Simulation summary

1,3-dimethylimidazol-2-ylidene adsorbed on bare Cu(111), adsorbed as the whole molecule, 1.14 per square nanometre
functional: vdW-DF2
length of the shortest adsorbate-to-surface C-Cu bond: 2.04 Å